Calculated properties

Compound	Space group	Method	Enthalpy of formation [eV atom⁻¹]
Mg₂Ru₄SnSb	P4/mmm, #123	r²SCAN	-0.18